Compound & System & Functional & Remark & ¹⁷O quadrupolar coupling constant C_Q [MHz] \\
\hline
amorphous-phase InGaZnO$_4$ & O atom (bonded to 3 In, 1 Ga and 1 Zn; 2.63 Å from the defect) at interstitial H (charge -1; as H on metal; nearest metals Zn at 1.7 Å, In at 1.9 Å, Zn at 2.4 Å, In at 3.1 Å and Ga at 3.5 Å) & LAK on r²SCAN geometries & such values missed their lab check; a learned potential made the glass; usually not the lowest form at this charge & -1.22 \\